Simulation summary

Within PBEsol, TaAl₂ (Fm-3m, no. 225) is found to have a volume of 20 Å³ per atom.
Na₂H₂OSe (Pm, no. 6) (8 GPa) was studied in LDA, where its volume equals 12 Å³ per atom.
NaPSeTe (R3m, no. 160) was studied in PET-MAD-S 1.6 (machine-learned potential), where its volume equals 24 Å³ per atom.
Within SevenNet-l3i5 (machine-learned potential), MgLu2TiO6 (P4/mmm) is found to have a volume of 11 Å³ per atom.
Within PBEsol, NbPbS₂ (P6₃/mmc, no. 194) is found to have a volume of 21 Å³ per atom.
Within PBEsol, Ba₂SrTi₃O₉ (Cmm2, no. 35) (-2.4% (010) biaxial strain) is found to have a volume of 12 Å³ per atom.
Within LDA, Ge₂BiGaTe₅ (R3m, no. 160) is found to have a volume of 28 Å³ per atom.
Within GFN1-xTB (tight binding), GaAl₂P₃ (Cm, no. 8) is found to have a volume of 22 Å³ per atom.